Computed values

Fe₂Cu₂SeS₃ (#5) was studied in r2SCAN+rVV10, where its V/N equals 18.5 Å^3/atom.
Na2ScF5 (Cmcm) was studied in r²SCAN, where its magnetic moment equals 0.00 μB/atom.
Within HSE, LuPbTlF₆ (#174) is found to have a magnetic moment of 0.00 μB/atom.
Within r²SCAN, GaZnCo₆ (#225) is found to have a computed band-gap energy of 0.00 eV.